Simulation summary

Ru(acac)2* → Ru(acac)* + acac* on Ru(0001) (acac: acetylacetonate) was studied in harmonic transition-state theory on r²SCAN+rVV10//rev-vdW-DF2 (remark: the same calculation in rev-vdW-DF2 missed its lab check on barriers), where its log10(k1/s⁻¹), forward step, T = 200 °C equals 3.9, its log10(k1/s⁻¹), forward step, T = 300 °C equals 5.6, its log10(k1/s⁻¹), forward step, T = 400 °C equals 6.7 and its lg(k_rev/s⁻¹) at 300 °C, site-normalised, unit coverages equals 6.2.
Within harmonic transition-state theory on optB88-vdW//rev-vdW-DF2, the reaction MoF* → Mo* + F* on Mo(110) precovered with 10.7 F per nm² (1.12 nm² of surface per periodic cell) (remark: the same calculation in rev-vdW-DF2 missed its lab check on clean surfaces' barriers; the layer rearranges into a higher form than its reference, and a lower one may exist; the layer has a lower arrangement that the search missed; the saddle has no imaginary mode on a rigid slab) is found to have a log10(k1/s⁻¹), forward step, T = 200 °C of 7.3, a log10(k1/s⁻¹), forward step, T = 300 °C of 8.1, a log10(k1/s⁻¹), forward step, T = 400 °C of 8.7 and a lg(k_rev/s⁻¹) at 300 °C, site-normalised, unit coverages of 10.0.